DFT results

Compound	System	Functional	Remark	Energy of the transition state relative to the neutral site alone and a free H atom [eV]
normal Si-N bond in the near-interface region of Si3N4 on the polar faces of Al0.25Ga0.75N	1.1 Å into the amorphous Si3N4 from interface 2, the N face, (000-1), of Al0.25Ga0.75N against Si3N4, total charge 0, reaction: among the atoms of Si-N + a free H atom, a step that forms N-H	DFT-r2SCAN	one path at one site in one model; a more direct path may be much lower; an end point may not be fully relaxed; more than one step, with one saddle converged; not checked against measurements	-0.37